{"formula": "orthorhombic barium orthosilicate", "case": "(101) face", "xc": "DFT-r2SCAN", "r2SCAN-calculated adsorption energy E_ads for H2O [eV]": -1.04}
{"formula": "AlSb", "sg": "F-43m", "case": "(110) surface", "xc": "DFT-r2SCAN", "semilocal electron affinity χ = E_vac − EC [eV]": 3.54, "IE (semilocal DFT) [eV]": 5.04, "observed": "electron affinity = 3.65 eV (single crystal, (110) face, photoelectric threshold minus gap), ionisation energy = 5.15 eV (single crystal, (110) face, photoelectric threshold)"}
{"formula": "Cu2Pt3Sr", "sg": "No. 191", "xc": "DFT-PBEsol", "formation energy per atom [eV per atom]": -0.5}
{"formula": "MgO (magnesium oxide)", "sg": "No. 225", "xc": "HSE06+D3", "formation energy per atom [eV per atom]": -3.0, "observed": "formation enthalpy = -143.84 kcal/mol (periclase)"}
{"formula": "Ho5Tl2Ga", "sg": "I4/mcm", "case": "(110) surface", "xc": "DFT-r2SCAN", "surface energy σ [J/m2]": 1.1}
{"formula": "alpha-Bi2O5Se", "sg": "No. 39", "xc": "r2SCAN+rVV10", "self-trapped electron level depth [eV]": 2.59, "self-trapping energy EST for electrons [eV]": 0.44, "energy gain from electron self-localization on a metal or metalloid atom [eV]": 0.00}
{"formula": "LiCa7Pt24O48", "sg": "Cmmm", "xc": "DFT-r2SCAN", "shear modulus [GPa]": 74, "modulus of elasticity in tension [GPa]": 198}
{"formula": "C14 Mg2Y", "sg": "No. 194", "case": "(10-11) face", "xc": "DFT-r2SCAN", "workfunction [eV]": 3.5}
{"formula": "Ga4Mg7La3", "sg": "No. 12", "xc": "DFT-r2SCAN", "atomic volume [Å3/atom]": 24}
{"formula": "Ca2SiB2O7", "sg": "No. 113", "xc": "DFT-HSE06", "calculated energy gap [eV]": 7.7}
{"formula": "Magnéli phase Ti7O13", "xc": "DFT-r2SCAN", "theoretical density [g/cm^3]": 4.29, "decomposition energy ΔEd (compound minus competing phases) [meV per atom]": 2, "cohesive energy of the solid [eV per atom]": 6.78, "total density of states (TDOS) at EF [per eV per atom]": 0.22, "observed": "cohesive energy = 6.5599 eV per atom (triclinic, 0 K)"}
{"formula": "Co4Mg9Y11", "sg": "No. 65", "xc": "DFT-r2SCAN", "remark": "the magnetic order is undecided", "magnetic moment per atom [μ_B/atom]": 0.1}